* AlAs in F-43m, As on Al's site at the As core of the 90° Shockley partial, Burgers vector 1/6⟨112⟩, line along ⟨110⟩, glide plane (111), core structure: glide set, with the double-period reconstruction, one defect per 16.1 Å of line: HSE06 on r2SCAN geometries (remark: the same calculation in r2SCAN missed its lab check in Si) binding energy to the dislocation (positive if they attract, Fermi level 0.77 eV above the valence band) 0.66 eV, binding energy to the dislocation (positive if they attract, Fermi level 1.45 eV above the valence band) 1.72 eV
* SiC in F-43m, V on Si's site at the Si core of the Lomer edge dislocation, Burgers vector 1/2⟨110⟩, line along ⟨110⟩, glide plane (001), core structure: 5/7 ring, one defect per 12.3 Å of line: r²SCAN (remark: this method missed its lab check in Si; the crystal between the cell's cores is strongly sheared) binding energy to the dislocation (positive if they attract, Fermi level 0.34 eV above the valence band) 0.67 eV, binding energy to the dislocation (positive if they attract, Fermi level 1.66 eV above the valence band) 1.17 eV
* cubic Pt in #225, Cl interstitial at the 60° 1/2⟨110⟩ dislocation, dislocation with b = 1/2⟨110⟩ lying along ⟨110⟩ in the (111) slip plane, defect–image distance 8.3 Å along the line: r2SCAN on PBEsol geometries (remark: this method missed its lab check in other metals) binding energy to the dislocation (positive if they attract) 4.20 eV
* cubic GaAs in #216, boron on the gallium site at the undissociated screw dislocation, Burgers vector 1/2⟨110⟩, line along ⟨110⟩, core structure: glide set, reconstructed with a double period, one defect per 16.0 Å of line: r²SCAN (remark: this method missed its lab check in Si) binding energy to the dislocation (positive if they attract, Fermi level 0.14 eV above the valence band) 0.13 eV, binding energy to the dislocation (positive if they attract, Fermi level 0.79 eV above the valence band) 0.20 eV
* cubic GaP in #216, As substituting for Ga at the P core of a 90° Shockley partial, Burgers vector 1/6⟨112⟩, line along ⟨110⟩, glide plane (111), core structure: glide set, with the double-period reconstruction, one defect per 15.4 Å of line: HSE06 on r2SCAN geometries (remark: the same calculation in r2SCAN missed its lab check in Si; includes the potential of a charged line, which depends on the cell) binding energy to the dislocation (positive if they attract, Fermi level at mid-gap, charge -2 at the core and +1 in the bulk) 1.55 eV
* GaN in P63mc, Y on Ga's site at the perfect basal screw dislocation, Burgers vector 1/3⟨11-20⟩, line along ⟨11-20⟩, core structure: shuffle set, in the middle of a six-membered ring, one defect per 12.7 Å of line: dielectric-dependent r2SCAN hybrid on r2SCAN geometries (remark: the same calculation in r2SCAN missed its lab check in Si) binding energy to the dislocation (positive if they attract, charge 0) 1.80 eV
* hexagonal Ti in #194, interstitial N atom at a prismatic edge dislocation with b = 1/3⟨11-20⟩, Burgers vector b = 1/3⟨11-20⟩, dislocation line ∥ [0001], glide plane (1-100), defect spacing along the line 9.2 Å: PBEsol (remark: the same calculation in r2SCAN missed its lab check in other metals) binding energy to the dislocation (positive if they attract) 0.11 eV
* hexagonal AlN in #186, N-site Se at a c-type TSD, b = [0001], u = [0001], lowest-energy core of those found, linear defect density 1/(10.0 Å): dielectric-dependent r2SCAN hybrid on r2SCAN geometries (remark: the same calculation in r2SCAN missed its lab check in Si) binding energy to the dislocation (positive if they attract, charge +1) 4.28 eV
* cubic Si in #227, Pd_i at the core of the undissociated 60° dislocation, Burgers vector 1/2⟨110⟩, line along ⟨110⟩, glide plane (111), core structure: glide set, with a 5/7 ring and its core atoms paired along the line, one defect per 15.4 Å of line: dielectric-dependent r2SCAN hybrid on r2SCAN geometries (remark: the same calculation in r2SCAN missed its lab check) binding energy to the dislocation (positive if they attract, charge 0) 0.99 eV
* cubic W in #229, N interstitial at a ⟨100⟩ edge dislocation, b = ⟨100⟩, line direction ⟨011⟩, slip plane (011), defect spacing of 8.9 Å along the line: PBEsol (remark: the same calculation in r2SCAN missed its lab check) binding energy to the dislocation (positive if they attract) 3.20 eV
* cubic Ge in #227, nitrogen replacing germanium at the Shockley partial of 30° character, Burgers vector 1/6⟨112⟩, line along ⟨110⟩, glide plane (111), core structure: glide set, with its core atoms paired along the line, one defect per 16.1 Å of line: HSE06 on r2SCAN geometries (remark: the same calculation in r2SCAN missed its lab check in Si; the core shifts or is rebuilt, so it depends on the defects' spacing; an electronic state is unsure) binding energy to the dislocation (positive if they attract, charge -1) 1.23 eV, binding energy to the dislocation (positive if they attract, charge +1) 0.88 eV, binding energy to the dislocation (positive if they attract, charge 0) 1.12 eV
* cubic InP in #216, substitutional C on the P site at the P-core 30° Shockley partial, Burgers vector 1/6⟨112⟩, line along ⟨110⟩, glide plane (111), core structure: glide set, with its core atoms paired along the line, one defect per 16.7 Å of line: r²SCAN (remark: this method missed its lab check in Si; includes the potential of a charged line, which depends on the cell) binding energy to the dislocation (positive if they attract, charge -1) 0.37 eV